| Compound | Space group | Case | Functional | Remark | Result |
|---|---|---|---|---|---|
| ordered Hf0.5Zr0.5O2 | P21 | B_Zr center, ordered alloy | DFT-HSE06 | - | B–O nearest-neighbour bond length for charge +3 1.45 angstrom; displacement of B from the lattice site in charge state +3 0.90 angstrom; B–O nearest-neighbour bond length for charge +2 1.43 angstrom; displacement of B from the lattice site in charge state +2 1.11 angstrom; B–O nearest-neighbour bond length for charge -1 1.37 angstrom; displacement of B from the lattice site in charge state -1 1.26 angstrom |
| cubic perovskite strontium titanium trioxide | - | B_Sr center | DFT-HSE06 | - | B–O nearest-neighbour bond length for charge +1 1.37 angstrom; displacement of B from the lattice site in charge state +1 1.67 angstrom |
| Dy2O3 | Ia-3 | B on Dy's site, on the 8a site with 6 O neighbours at a mean 2.28 Å | DFT-r2SCAN | this charge state isn't settled | B–O nearest-neighbour bond length for charge 0 1.40 angstrom; displacement of B from the lattice site in charge state 0 1.21 angstrom; B–O nearest-neighbour bond length for charge -1 1.38 angstrom; displacement of B from the lattice site in charge state -1 1.23 angstrom |
| HfO2 | P42/nmc | B on Hf's site | DD-RSH-CAM | this charge state isn't settled | B–O nearest-neighbour bond length for charge +3 1.35 angstrom; displacement of B from the lattice site in charge state +3 1.28 angstrom; B–O nearest-neighbour bond length for charge +2 1.39 angstrom; displacement of B from the lattice site in charge state +2 1.24 angstrom; B–O nearest-neighbour bond length for charge -1 1.35 angstrom; displacement of B from the lattice site in charge state -1 1.35 angstrom |
| magnesium aluminium oxide spinel | - | B_i center | DFT-HSE06 | - | B–O nearest-neighbour bond length for charge +3 1.36 angstrom; B–O nearest-neighbour bond length for charge +1 1.22 angstrom; B–O nearest-neighbour bond length for charge 0 1.31 angstrom; B–O nearest-neighbour bond length for charge -1 1.39 angstrom; B–O nearest-neighbour bond length for charge -2 1.47 angstrom; B–O nearest-neighbour bond length for charge -3 1.58 angstrom |
| tungstia (WO3) | P21/c | B_i center | DFT-HSE06 | - | B–O nearest-neighbour bond length for charge +3 1.37 angstrom; B–O nearest-neighbour bond length for charge +2 1.36 angstrom; B–O nearest-neighbour bond length for charge +1 1.35 angstrom |
| zirconium(IV) oxide (ZrO2) | Pca21 | B_Zr center | DFT-HSE06 | - | B–O nearest-neighbour bond length for charge -1 1.37 angstrom; displacement of B from the lattice site in charge state -1 1.27 angstrom |
| IGZO (ZnInGaO4) | R3m | B_Ga center | DFT-r2SCAN | - | B–O nearest-neighbour bond length for charge +2 1.45 angstrom; displacement of B from the lattice site in charge state +2 0.50 angstrom; B–O nearest-neighbour bond length for charge +1 1.48 angstrom; displacement of B from the lattice site in charge state +1 0.46 angstrom; B–O nearest-neighbour bond length for charge 0 1.49 angstrom; displacement of B from the lattice site in charge state 0 0.44 angstrom |
| yttrium aluminum garnet (Y3Al5O12) | - | B_Al center, 24d Wyckoff site with 4 oxygen neighbors, average site–O distance 1.77 Å | DFT-r2SCAN | this charge state isn't settled | B–O nearest-neighbour bond length for charge +2 1.41 angstrom; displacement of B from the lattice site in charge state +2 0.42 angstrom |
| tetragonal barium metatitanate | P4mm | B_i center | DFT-HSE06 | the perfect host is probably unstable at 0 K | B–O nearest-neighbour bond length for charge +3 1.36 angstrom |
| cubic yttrium sesquioxide | Ia-3 | B_i center | DD-RSH-CAM | - | B–O nearest-neighbour bond length for charge +3 1.36 angstrom; B–O nearest-neighbour bond length for charge +2 1.35 angstrom; B–O nearest-neighbour bond length for charge +1 1.39 angstrom; B–O nearest-neighbour bond length for charge 0 1.48 angstrom; B–O nearest-neighbour bond length for charge -1 1.56 angstrom |
| rhombohedral YOF | R-3m | B on F's site | DFT-HSE06 | - | B–O nearest-neighbour bond length for charge 0 1.47 angstrom; displacement of B from the lattice site in charge state 0 1.01 angstrom; B–Y nearest-neighbour bond length for charge -2 2.34 angstrom; displacement of B from the lattice site in charge state -2 0.02 angstrom; B–Y nearest-neighbour bond length for charge -3 2.24 angstrom; displacement of B from the lattice site in charge state -3 0.03 angstrom |